{"compound": "HP1-SiS2", "space_group": "P21/c, #14", "system": "under uniaxial strain of -2.4% in the [001] direction", "method": "HSE06+D3", "longest distance from Si to its first shell of neighbours [Å]": 2.132, "mean transverse strain [%]": 0.691}
{"compound": "Ba2Si3O8", "space_group": "P21", "system": "-1.5% biaxial strain in the (001) plane", "method": "DFT-r2SCAN", "mean electron mass [electron masses]": 0.47}
{"compound": "La2TaPt4Si3", "space_group": "P-4m2, #115", "method": "DFT-r2SCAN", "energy of formation [eV per atom]": -1.07}
{"compound": "ZrPtSSe3", "space_group": "Pm", "method": "r2SCAN+D3(BJ)", "theoretical band gap [eV]": 0.44}
{"compound": "Au2NiSn", "space_group": "P4/mmm, #123", "method": "MACE-MPA-0 (machine-learned potential)", "remark": "without LO-TO splitting", "top optical phonon [cm⁻¹]": 173}
{"compound": "Mn5Si2Al", "space_group": "I4/mmm, #139", "method": "MACE-MPA-0 (machine-learned potential)", "elastic constant C44 [GPa]": 114.3, "Poisson's ratio (Hill average)": 0.278, "longitudinal speed of sound in a polycrystal [km/s]": 6.064, "transverse speed of sound in a polycrystal [km/s]": 3.365, "elastic Debye temperature [K]": 497.1}
{"compound": "Na2AuCoO4", "space_group": "Pm, #6", "system": "under biaxial strain of +1% in the (100) plane", "method": "DFT-r2SCAN", "theoretical band gap [eV]": 1.51}
{"compound": "In2GaPSb2", "space_group": "I-4m2", "method": "DFT (LDA)", "volume [Å³ per atom]": 28.7}
{"compound": "Mg2Mn2S3Se", "space_group": "Cm, #8", "system": "+3% strain along [001], no Poisson relaxation", "method": "DFT-PBEsol", "hole mass (harmonic mean over directions) [m_e]": 1.149, "largest spin moment on one atom [μB]": 4.126, "energy relative to the unstrained cell [meV/atom]": 5.187, "uniaxial stress, positive in tension [GPa]": 2.603}
{"compound": "HgMg2S2Se", "space_group": "R3m, #160", "method": "SCAN0", "theoretical smallest direct gap [eV]": 2.447}
{"compound": "GeSn3S5Te3", "space_group": "P3m1", "system": "on the lattice of ZrSn3S5Te3", "method": "HSE06+D3(BJ)", "theoretical band gap [eV]": 0.00}
{"compound": "Hg2Be4S3Se3", "space_group": "P3m1, #156", "method": "TASK", "hole mass (harmonic mean over directions) [m_e]": 0.823}